When interstitial P in ZrN (Fm3̄m) (most stable site, P takes a site of N and pushes that atom out, P next to 1 N, host N displaced off the lattice sites) is calculated with r2SCAN, the vibrational energy ħω of P in the fixed host (lowest of three modes) is 55 meV, the vibrational energy ħω of P in the fixed host (middle of three modes) is 55 meV and the vibrational energy ħω of P in the fixed host (highest of three modes) is 68 meV.